Simulation summary

* RuCuBC (space group Amm2), (010) surface, 7.0 Å film: rev-vdW-DF2 N(E) within ~0.2 eV of E$_F$ 0.731 states/eV per atom
* monoclinic Cr$_3$S$_4$, (001) face, 16.2 Å film: PW91 N(E) within ~0.2 eV of E$_F$ 0.325 states/eV per atom, spin polarisation near the Fermi level 53.61 %, highest spin moment of any atom 3.480 μ_B
* PbSnSb$_2$ (space group #160), (11$\bar{2}$0) face, 6.2 Å film: DFT (LDA) (remark: doubtful) N(E) within ~0.2 eV of E$_F$ 0.485 states/eV per atom
* Ni, (001) face, 8.7 Å film: DFT (LDA) N(E) within ~0.2 eV of E$_F$ 1.739 states/eV per atom, spin polarisation near the Fermi level -78.14 %, highest spin moment of any atom 0.729 μ_B
* LaPt$_2$GeSi (space group #129), (100) face, 4.4 Å film: PW91 N(E) within ~0.2 eV of E$_F$ 0.745 states/eV per atom
* Li2Au5 (space group C2/m), (100) surface, 14.0 Å film: revPBE+D3(BJ) N(E) within ~0.2 eV of E$_F$ 0.277 states/eV per atom
* rutile VO$_2$: rev-vdW-DF2 N(E) within ~0.2 eV of E$_F$ 0.530 states/eV per atom, spin polarisation near the Fermi level 90.98 %, highest spin moment of any atom 1.037 μ_B
* MoC (space group #194): DFT-PBE N(E) within ~0.2 eV of E$_F$ 0.379 states/eV per atom, mean Fermi speed 3.608 10⁵ m/s
* Ta$_3$Mo$_3$N$_4$ (space group #99): r2SCAN+rVV10 N(E) within ~0.2 eV of E$_F$ 0.308 states/eV per atom
* Si2CGe (space group P3m1), (11-20) surface, 8.5 Å film: DFT (LDA) N(E) within ~0.2 eV of E$_F$ 0.183 states/eV per atom
* rock-salt HfC, (001) face, 4.7 Å film: DFT-PBE (remark: doubtful) N(E) within ~0.2 eV of E$_F$ 0.122 states/eV per atom
* CoCu (space group #164), (10$\bar{1}$0) face, 8.7 Å film: DFT-PBE N(E) within ~0.2 eV of E$_F$ 0.712 states/eV per atom, spin polarisation near the Fermi level -52.06 %, highest spin moment of any atom 1.846 μ_B
* Ag$_2$In$_3$ (space group #164), (10$\bar{1}$0) face, 12.2 Å film: DFT (LDA) N(E) within ~0.2 eV of E$_F$ 0.477 states/eV per atom
* In$_3$GaTe$_4$ (space group #2), (010) face, 7.0 Å film: DFT-PBEsol N(E) within ~0.2 eV of E$_F$ 0.434 states/eV per atom
* WReSe$_4$ (space group #2), 2D sheet, 1 layer: PBE+D3(BJ) N(E) within ~0.2 eV of E$_F$ 0.253 states/eV per atom
* LaMn$_2$Ge$_2$ (space group #139), (101) face, 11.4 Å film: DFT-PBEsol N(E) within ~0.2 eV of E$_F$ 0.805 states/eV per atom, spin polarisation near the Fermi level -23.26 %, highest spin moment of any atom 3.214 μ_B
* NiFe (space group R-3m), (10-10) surface, 4.3 Å film: DFT-PBE N(E) within ~0.2 eV of E$_F$ 1.095 states/eV per atom, spin polarisation near the Fermi level -71.15 %, highest spin moment of any atom 2.972 μ_B
* HfNbC$_2$ (space group #166), (10$\bar{1}$0) face, 3.7 Å film: DFT-PBEsol N(E) within ~0.2 eV of E$_F$ 0.318 states/eV per atom
* SrAl4 (space group I4/mmm), (100) surface, 8.9 Å film: DFT-PBE (remark: doubtful) N(E) within ~0.2 eV of E$_F$ 0.418 states/eV per atom
* WN, (11-20) film, about 7 Å thick, with Ta for the outermost W: revPBE N(E) within ~0.2 eV of E$_F$ 0.486 states/eV per atom
* C49 ZrSi$_2$, (001) face, 7.4 Å film: DFT (LDA) N(E) within ~0.2 eV of E$_F$ 0.405 states/eV per atom
* TiNbSi$_4$ (space group #38), (010) face, 5.3 Å film: DFT-PBEsol N(E) within ~0.2 eV of E$_F$ 0.657 states/eV per atom
* HfTi$_2$N$_3$ (space group #164), (10$\bar{1}$0) face, 5.3 Å film: DFT-PBEsol (remark: doubtful: the average over energy may be far from the value at the Fermi level itself, and can even change the other way) N(E) within ~0.2 eV of E$_F$ 0.526 states/eV per atom
* NbSiAs (space group #129), (100) face, 5.2 Å film: DFT-PBEsol N(E) within ~0.2 eV of E$_F$ 0.825 states/eV per atom
* Mn2SSe (space group P3m1): DFT-PBEsol (remark: not the ground state; doubtful) N(E) within ~0.2 eV of E$_F$ 0.361 states/eV per atom, spin polarisation near the Fermi level -37.40 %
* MoIr (space group #187), (11$\bar{2}$0) face, 6.8 Å film: DFT (LDA) N(E) within ~0.2 eV of E$_F$ 1.131 states/eV per atom
* CoNiGe2 (space group Pmc21): DFT (LDA) N(E) within ~0.2 eV of E$_F$ 0.329 states/eV per atom
* PdAu, (110)-oriented slab, about 10 Å thick ({100} on the underlying cubic axes): DFT-PBE (remark: doubtful) N(E) within ~0.2 eV of E$_F$ 0.839 states/eV per atom
* Be (space group #194), (11$\bar{2}$0) face, 10.2 Å film: DFT-r2SCAN N(E) within ~0.2 eV of E$_F$ 0.076 states/eV per atom
* TaN (space group #189), (10$\bar{1}$0) face, 12.1 Å film: DFT-PBE N(E) within ~0.2 eV of E$_F$ 0.354 states/eV per atom
* 1T-VS$_2$, 2D sheet, 2 layers: rev-vdW-DF2 N(E) within ~0.2 eV of E$_F$ 0.734 states/eV per atom
* MoP (space group P63/mmc), (10-10) surface, 11.0 Å film: DFT-PBEsol N(E) within ~0.2 eV of E$_F$ 0.478 states/eV per atom